First-principles data

A Ga atom (bonded to 5 O; 3.07 Å from the defect) at interstitial H (charge +1; as a hydroxyl; nearest metals Zn at 2.4 Å, In at 2.7 Å, Zn at 2.9 Å, Ga at 3.0 Å and Zn at 3.0 Å) in amorphous InGaZnO4 (cooled at 3 K/ps) was studied in LAK on r2SCAN geometries (remark: such values missed their lab check; a learned potential made the glass; includes a lasting rearrangement of the glass), where its ⁷¹Ga quadrupolar coupling constant C_Q equals -6.0 MHz.
The Hᵢ defect in 3C-silicon carbide (F4̄3m) (3C polytype, charge 0, spin 1/2, about Cs symmetry, nucleus: Si with 4 C at 1.87 to 1.90 Å, 2.71 Å from the atom with the most spin, mean of 3 alike) was studied in DD-PBE0 on HSE06 geometries (remark: this charge is never the stable one; the cell is far too small for this state), where its Voronoi atomic spin population ρ equals 0.023 electrons.
CF adsorbed on amorphous SiO2 with 4.1 OH per nm² (coverage 0.69 per nm², reacted: split into CO (with O from the surface, on Si) and F (on Si), 1 C-F bond opened) was studied in HSE06-D3//r2SCAN+rVV10 (remark: the same calculation in r2SCAN+rVV10 missed its lab check; one small patch, and a learned potential made the glass; the surface is metastable, as it has a lower form; other products may be lower), where its reaction energy for chemisorption from the gas, with reaction at the surface (negative = exothermic) equals -2.35 eV.
The reaction N-H* + Ru(EtCp)2 → N-Ru(EtCp)* + EtCpH (Ru(EtCp)2 = bis(ethylcyclopentadienyl)ruthenium) on a-Si₃N₄ surface bearing 4.3 NH₂ groups and 4.3 NH groups per nm² (1.16 nm² cell, gas at 10 Pa) was studied in transition-state theory on r2SCAN+rVV10 (remark: this method missed its lab check on sticking probabilities; a higher saddle may lie on the way; a lower path may exist; crowded by its periodic images; its edge-sharing tetrahedra may be unusually reactive; one patch of a glass that a learned potential made; the slab has a lower form), where its Arrhenius Ea of the reaction from the adsorbed state at 250 °C equals 2.39 eV, its log₁₀ of the Arrhenius prefactor for the surface reaction starting from the adsorbed state, in s⁻¹, at 250 °C equals 12.3 and its log10(k/s⁻¹) from the adsorbed state at 250 °C equals -10.8.
an isolated Mn adatom at the B-type step (triangular microfacet) on Cu(111) was studied in DFT-PBEsol (remark: the same calculation in r2SCAN+rVV10 missed its lab check on barriers), where its diffusion barrier for hops on the terrace above the step equals 0.030 eV, its Ea for hopping along the step foot equals 0.236 eV, its barrier for adatom descent by rolling over the step edge, from the upper-edge site equals 0.578 eV, its Ehrlich-Schwoebel (ES) barrier, hopping mechanism, as descent saddle minus terrace saddle equals 0.558 eV, its step-descent barrier by exchange, from the upper step edge equals 0.159 eV and its EES (exchange), descent saddle relative to terrace saddle equals 0.138 eV.
the gas-phase reaction Al(OiPr)3 + H2S → Al(OiPr)2(SH) + iPrOH was studied in transition-state theory on ωB97M-V//PBE0-D3(BJ) (remark: not checked against measurements; the saddle lies below the separated products; the reactants first form a complex; the barrier from the reactants' complex may be much higher), where its decadic logarithm of the rate per molecule (s⁻¹) at T = 200 °C with 100 Pa of the co-reactant equals 4.3, its decadic logarithm of the rate per molecule (s⁻¹) at T = 300 °C with 100 Pa of the co-reactant equals 3.9 and its decadic logarithm of the rate per molecule (s⁻¹) at T = 400 °C with 100 Pa of the co-reactant equals 3.7.
Within DFT-r2SCAN, wurtzite Al₀.₆₇Sc₀.₃₃N alloyed with Zn at 8.33% of the metal sites and O at 8.33% of the non-metal sites (stress-free, one quasi-random Al28Sc16Zn4N44O4 cell, single domain) (remark: the same calculation in r2SCAN+rVV10 missed its lab check) is found to have a piezoelectric coefficient d33 of 28.6 pm/V, a piezoelectric coefficient d31 of -9.7 pm/V, a piezoelectric coefficient d15 of -2.1 pm/V and a d33,f of a substrate-clamped film along the c axis of 15.53 pm/V.
gaseous Rh(allyl)(CO)2⁺ (doublet, cation of: (allyl)dicarbonylrhodium) was studied in ωB97X-D3(BJ), where its zero-point energy correction equals 2.400 eV.
SiI₂(a) → SiI(a) + I(a) on Si-terminated C54-TiSi₂(111) with 17.6 atoms/nm² of predeposited Si (1.36 nm² cell) was studied in harmonic transition-state theory on r2SCAN+rVV10//rev-vdW-DF2 (remark: the same calculation in rev-vdW-DF2 missed its lab check on clean surfaces' barriers; the layer has a lower arrangement that the search missed; the surface itself rearranges; the layer rearranges into a lower form than its reference; the search may have missed a lower arrangement of the layer), where its reactive sticking coefficient at 300 °C (log10) equals 0.0.
The Ge(Al) defect in α-aluminum oxide (charge -3, Ge relaxed off the site, no free-carrier scattering, 1e20 defects/cm³) was studied in PBEsol (partly with r2SCAN force constants) + T-matrix and Boltzmann transport (remark: the same calculation in r2SCAN missed its lab check on dopants that give free carriers; the defect's scattering is probably a little low; may not be converged in the phonon mesh), where its 300 K lattice thermal conductivity k⊥c equals 21.0 W/(m·K) and its κL ∥ c at 300 K equals 20.5 W/(m·K).
Within DFT-HSE06, As on Ge's site next to P on Ge's site in diamond-cubic Ge (Fd-3m) (in its lowest form at each charge) (remark: the pair may not be bound) is found to have a donor level (+/0) above Ev of 0.35 eV, a linear pressure coefficient of ε(+1/0) − E_VBM of -7 meV/GPa and a pressure coefficient of the (+1/0) transition level relative to the conduction band, as depth below the CBM of 58 meV/GPa.
B in place of one Mo atom 3.1 Å below the Si-terminated tetragonal MoSi2(112) surface (B relaxes off the site) was studied in BEEF-vdW on rescaled rev-vdW-DF2 geometries (remark: the same calculation in rev-vdW-DF2 missed its lab check on pure metals; a host atom moved far off its site; metastable, as the impurity lies lower away from the site), where its ΔE_sub (B from BH₃(g) − 3/2 H₂(g), Mo to Mo(s)) equals 2.87 eV.
Within scalar-relativistic ωB97M-V, an isolated pair of neutral P and Y atoms (lowest electronic state found, classical scattering by the repulsive part of the potential, by centre-of-mass energy) (remark: not checked against measurements) is found to have an elastic momentum-transfer cross section Qm at 100 eV of 3.97 Å², an elastic momentum-transfer cross section Qm at 300 eV of 2.35 Å², an elastic momentum-transfer cross section Qm at 1000 eV of 1.11 Å² and an elastic momentum-transfer cross section Qm at 3000 eV of 0.528 Å².
The reaction SiH3CH3(g) → SiH2CH3* + H* (dissociative adsorption) at the two atoms of one dimer (bare Si and bare Si) on clean Si₀.₇₅Ge₀.₂₅(001)-(2×1) with ain-plane = a_Si (ε = −1.0%) (2.36 nm² cell) was studied in RPBE//r2SCAN+rVV10 (remark: not checked against measurements; one random arrangement of the alloy), where its E_ads of the unreacted molecule (negative = bound) equals 0.07 eV and its overall reaction energy, from the separated reactants to the product equals -1.57 eV.
Within DFT-HSE06, Mo2OsB2 (Pnnm) (r2SCAN structure, axes c < a < b) is found to have a G/A (ballistic) across (111) of 0.679 ×10¹⁵ S/m².
Within DFT-HSE06, tin ad-atom on a free-standing single sheet of hexagonal BN (remark: the conduction band edge is a weakly bound state; such values missed their lab check) is found to have a double donor level (2+/+) below Ec of 6.93 eV, a donor level (+/0) below Ec of 4.37 eV and an acceptor level (0/-) below Ec of 0.79 eV.
a free-standing (111) slab of polar orthorhombic (Pca21) Hf₀.₅Zr₀.₅O₂ with 8 cation layers (polar axis c, Hf and Zr in alternate planes, bare) was studied in r2SCAN on r2SCAN+rVV10 geometries (remark: not checked against measurements; includes the effect of the field from its faces' net charge), where its surface excess energy per unit area relative to the parent crystal, averaged over both sides equals 1.500 J/m^2 and its ΔE_tot w.r.t. the bulk P21/c phase equals 320.2 meV per cation.
the gas-phase reaction Lu(OiPr)3 → Lu(OiPr)2 + OiPr was studied in CCSD(T)//PBE0-D3(BJ) (remark: not checked against measurements), where its bond dissociation enthalpy (BDE) at 298 K equals 455.4 kJ/mol.
An O atom (bonded to 2 In and 1 Zn; 3.53 Å from the defect) at an O vacancy (charge 0; the missing O was bonded to 2 In and 2 Zn; nearest metals In at 1.6 Å, Zn at 1.8 Å, Zn at 2.1 Å, In at 2.3 Å and Ga at 3.7 Å) in amorphous InGaZnO_x (In/Ga/Zn molar ratio 5/1/6) was studied in HSE06 on r2SCAN geometries (remark: such values missed their lab check; a learned potential made the glass), where its C_Q (e²qQ/h) of ¹⁷O equals 4.91 MHz.
Within DFT (LDA), cation-deficient wurtzite AlN with 2.08% of cation sites vacant to compensate O on 6.25% of anion sites ((0001) film at +1% biaxial strain, Al47N45O3 cell) (remark: not checked against measurements) is found to have a lattice parameter a of 3.120 Å and a c-axis lattice constant of 4.901 Å.
Dicarbonyl(cyclopentadienyl)cobalt adsorbed on a full inhibitor layer of aniline (bound by aniline → C6H6N* + ½ H2; 1.9 per nm²), less one molecule per cell, on Ru (0001), bare (1.57 nm² cell) was studied in rev-vdW-DF2//r2SCAN+rVV10 (remark: not checked against measurements), where its energy change on adsorption of the intact molecule (negative if bound) equals -3.48 eV.
Within DFT-r2SCAN, In at the Σ9 (114)[1-10] symmetric tilt grain boundary in bcc Mo (one solute atom per 0.84 nm²) (remark: not checked against measurements) is found to have a solute segregation energy at the as-cleaved fracture surface, no redistribution to more stable sites, relative to a substitutional site in bulk Mo (negative means attraction to the surface) of -2.51 eV.
Within HSE06-D3(BJ)//r2SCAN+rVV10, the reaction Si3H8(g) + H* → SiH3* + Si2H6(g) (exchange with a surface group; the molecule's Si atom gives one of its own H atoms to the leaving group, and takes the surface's) at a surface Si atom on H-covered Si(001)-2×1, with one P atom just under the site (2.36 nm² cell) (remark: not checked against measurements; its electronic state is in doubt; other bonds change too) is found to have an activation energy with respect to the adsorbed reactant of 1.78 eV, a transition-state energy relative to the separated reactants of 1.11 eV, a reverse reaction barrier relative to the adsorbed product state of 1.86 eV and a maximum uphill energy along the full pathway through desorption, from any state to any later one of 1.78 eV.
the reaction Rh(acac)2* + H* → Rh(acac)* + Hacac* on Al/Rh-terminated RhAl(110) (Hacac: acetylacetone (enol), acac: acetylacetonate) was studied in harmonic transition-state theory on RPBE//rev-vdW-DF2 (remark: the barrier may be far too high, as the path may not begin at the reactant's lowest pose; only an estimate, as no saddle converged), where its log10 of the forward rate constant in s⁻¹ at 200 °C, per site at unit coverages equals 1.3, its log10 of the forward rate constant in s⁻¹ at 300 °C, per site at unit coverages equals 3.5, its log10 of the forward rate constant in s⁻¹ at 400 °C, per site at unit coverages equals 5.0 and its log10 of the backward rate constant in site⁻¹ s⁻¹ at 300 °C and unit coverages equals 3.9.
an undercoordinated C atom substituting for Si in the topmost layer and bonded only to three C near the boundary between SiO₂ and the polar faces of 4H-SiC (model 4) (0.9 Å into the 4H-SiC from interface 1, the Si face, (0001), of 4H-SiC against SiO2, total charge 0, reaction: C• + H2 → C-H + H) was studied in DFT-HSE06 (remark: one path at one site in one model; this method missed its lab check), where its Ea (forward) equals 0.56 eV, its reverse reaction barrier equals 0.18 eV and its ΔE = E_final − E_initial equals 0.38 eV.
dissociative electron attachment to gas-phase SnF₂Br yielding SnFBr⁻ + F was studied in B2GP-PLYP-D3(BJ)//ωB97X-D3(BJ) (remark: not checked against measurements), where its thermodynamic energy threshold E_thr at 0 K equals 1.34 eV.
LaCuSn (P6₃/mmc) (r2SCAN structure) was studied in DFT-PBEsol, where its average carrier speed at the Fermi level equals 4.98 ×10⁵ m/s.
gaseous Co(SiCl3)(CO)2 (name: dicarbonyl(trichlorosilyl)cobalt) was studied in binary-encounter-Bethe (BEB) theory on Hartree-Fock orbitals with an ωB97M-V threshold (remark: not checked against measurements; its ionization threshold is unsure; Hartree-Fock's electronic state may differ from DFT's; a ground state's spin is unsure), where its maximum total EI cross section equals 18.7 Å² and its electron energy E_max at peak ionization cross section equals 86 eV.
Within PBEsol ΔSCF on r2SCAN+rVV10 geometries, a surface Ni atom (bonded to H and 4 Si, and to Al of the adsorbate; 0.1 Å above the adsorbate-free surface's top heavy atom) beside reacted AlHMe2 (split into CH4Al (on Ni and Si) and CH3 (on Si)) on pristine (010) facet of Pnma NiSi (smallest lattice constant b) (coverage 0.89 per nm²) (remark: its lab check passed, but had no case like this; the thin slab distorts; the surface is metastable, as it has a lower form; its calibration, in a metal, may not carry over; other products may be lower) is found to have a Ni 2p3/2 BE (vs. EF, one-point calibration to experiment) of 853.41 eV.
gaseous YH⁻ (doublet, anion of: yttrium monohydride) was studied in ωB97X-D3(BJ), where its zero-point energy correction equals 0.063 eV and its ωe equals 1016 cm⁻¹.
the gas-phase dissociative ionization e⁻ + GaMe(iPr) → GaMe⁺ + iPr + 2 e⁻ was studied in PBE0-D3(BJ)//ωB97X-D3(BJ) (remark: not checked against measurements), where its thermodynamic energy threshold E_thr at 0 K equals 8.74 eV.
An N atom (bonded to 1 H at 1.02 Å and 3 Ga at 1.92 to 1.94 Å; 0.9 Å into the GaN from the interface at the N face (000-1) of GaN) in a stack of GaN capped with Si₃N₄ on its polar surfaces was studied in DFT-HSE06 (remark: one small model of the interface), where its q_IAO(N) in the ground state equals -0.83 e.